Computed values

Within DFT (PBEsol), a sheet of W2Se3Te (-3% uniaxial strain in its plane, at right angles to a shortest lattice vector) (remark: doubtful) is found to have a CBM depth below vacuum of 3.74 eV.

Within DFT (PBEsol), a sheet of Sc2BiSbSe4Te2 (remark: doubtful) is found to have a CBM depth below vacuum of 3.33 eV.

Within HSEsol, a free-standing 2D crystal of SnGeS₂ (on the lattice of SnGeSe2) (remark: doubtful) is found to have a CBM depth below vacuum of 3.57 eV.

A free-standing 2D crystal of MoSSe was studied in DFT (PBE) (remark: doubtful), where its CBM depth below vacuum equals 4.40 eV.

Within PBE+D3, a sheet of In4Ga2Se5S (+1.5% biaxial strain in its plane) (remark: doubtful) is found to have a CBM depth below vacuum of 4.19 eV.

Within DFT (r2SCAN), a sheet of InBCO (remark: doubtful) is found to have a CBM depth below vacuum of 6.37 eV.

A free-standing 2D crystal of ZrSnS₄ was studied in hybrid DFT (HSE06), where its CBM depth below vacuum equals 6.00 eV.

A free-standing 2D crystal of AuHO₂ was studied in DFT-LDA (remark: doubtful), where its CBM depth below vacuum equals 4.95 eV.

Within DFT (PBEsol), a free-standing 2D crystal of ZrSSe (on the lattice of PtSSe) is found to have a CBM depth below vacuum of 5.28 eV.

Within DFT (PBEsol), a free-standing 2D crystal of PbSe is found to have a CBM depth below vacuum of 3.30 eV.

Within DFT-LDA, a sheet of ScSbSeTe2 (on the lattice of AsSbSeTe2) is found to have a CBM depth below vacuum of 4.46 eV.

A free-standing 2D crystal of GaSBr was studied in DFT (r2SCAN), where its CBM depth below vacuum equals 4.72 eV.